DFT results

(001) Sn(CN2)2 surface in Pbcn
functional: r2SCAN+rVV10
surface energy per unit area: 0.71 J m⁻²

(100) Ti2CoNiSb2 surface in P-4m2, spin-paired calculation
functional: DFT-r2SCAN
surface energy per unit area: 1.40 J m⁻²

(112) CuZnPS4 surface in I-4
functional: DFT-r2SCAN
surface energy per unit area: 0.44 J m⁻²

(101) MnFe6Co4Al surface in P4/nmm
functional: DFT-r2SCAN
surface energy per unit area: 2.74 J m⁻²